Formula & Method & Remark & Density of states within about 0.2 eV of the Fermi energy [states/eV per atom] \\
\hline
antiperovskite Cr3PtN & DFT-PBEsol & not the ground state; doubtful & 1.446 \\